Simulation summary

Formula, Symmetry, Functional, Minimum pitch between two waveguides at 1310 nm [nm]
ZnCd2MgTe4, "I-4, no. 82", "MPB, on r2SCAN+rVV10 with the gap of HSE06", 1295
GaNaK2As2, "Ibam, no. 72", "MPB, on r2SCAN with the gap of HSE06", 1170